Crystal	Method	Remark	Rh–Cl internuclear separation for the new bond in the first-listed product [Å]	Rh-Cl Mayer BO (bond formed, product 1)	q_Rh (Hirshfeld, product 1) [e]
reaction of RhCl3F3 with HCl to form RhCl4F2 and HF in the gas phase	ωB97X-D3(BJ)	a species has a lower, rearranged form	2.30	0.67	0.54